DFT results

RPBE//r²SCAN+rVV10 predicts that the reaction AlCl* + 2 F* → Al vacancy + AlF2Cl(g) at a top Al atom (originally bonded to 3 F and 3 O) on fluorinated alpha-Al$_2$O$_3$(0001), 10.2 F/nm² (1.37 nm² cell of a rebuilt version of the surface) (remark: not checked against measurements; the surface has many rebuilt forms, and lower ones may exist) has an etch product desorption energy of 2.89 eV.
r²SCAN+rVV10 predicts that the reaction Mg(tfac)* + F* → Mg vacancy + MgF(tfac)(g) (tfac = trifluoroacetylacetonate) at a top Mg atom (originally bonded to 5 F) on MgF2(110) (1.58 nm² cell) (remark: not checked against measurements) has an etch product desorption energy of 5.90 eV.
HSE06-D3(BJ)//r²SCAN+rVV10 predicts that the reaction Al(CH3CN)2* + 3 F* → AlF3(CH3CN)2(g) at the added Al atom (originally bonded to 5 F) on α-AlF$_3$(01-12) carrying one AlF$_3$ adspecies (1.92 nm² supercell) (remark: not checked against measurements; a state may be metastable) has an etch product desorption energy of 3.74 eV.
RPBE//r²SCAN+rVV10 gives the reaction Hf(NMe2)2* + 2 F* → Hf vacancy + HfF2(NMe2)2(g) at a top Hf atom (originally bonded to 6 F) on (-111) HfF$_4$ (1.78 nm² supercell) (remark: not checked against measurements; a state may be metastable) an etch product desorption energy of 1.08 eV.
HSE06-D3(BJ)//r²SCAN+rVV10 predicts that the reaction Hf(NH2)* + 3 F* → Hf vacancy + HfF3(NH2)(g) at a top Hf atom (originally bonded to 6 F; already out on the surface, 6.3 Å from its lattice site) on fluorinated (-111) facet of m-HfO$_2$ carrying 18.3 F per square nanometre (1.31 nm² cell of a rebuilt version of the surface) (remark: not checked against measurements; the surface has many rebuilt forms, and lower ones may exist; the surface is metastable, as it has a lower form) has an etch product desorption energy of 2.80 eV.
RPBE//r²SCAN+rVV10 gives the reaction Ca(HCOO)2* + 2 H* (on O) → Ca vacancy holding 2 H + Ca(HCOO)2(g) at a top Ca atom (originally bonded to 5 O) on bare CaO(100) (1.37 nm² cell) (remark: not checked against measurements; a state may be metastable) an etch product desorption energy of 2.20 eV.
rev-vdW-DF2//r²SCAN+rVV10 predicts that the reaction Ga(Me2amd)2* + F* → Ga vacancy + GaF(Me2amd)2(g) (Me2amd = N,N'-dimethylacetamidinate) at a top Ga atom (originally bonded to 6 F) on sixfold-coordinated site on GaF$_3$(01-12) (2.01 nm² supercell) (remark: not checked against measurements; a state may be metastable) has an etch product desorption energy of 4.22 eV.
RPBE//r²SCAN+rVV10 gives the reaction Sc(C2H5)2* + F* → Sc vacancy + ScF(C2H5)2(g) at a top Sc atom (originally bonded to 5 F) on ScF$_3$(100) surface at its five-coordinated site (1.62 nm² supercell) (remark: not checked against measurements; includes a rearrangement of the surface; the vacancy's form may be peculiar to r2SCAN+rVV10) an etch product desorption energy of 3.36 eV.
HSE06-D3(BJ)//r²SCAN+rVV10 predicts that the reaction Zn(OH)2* → Zn vacancy + Zn(OH)2(g) at a top Zn atom (originally bonded to 5 F) on ZnF2(110) (1.65 nm² cell) (remark: not checked against measurements) has an etch product desorption energy of 4.07 eV.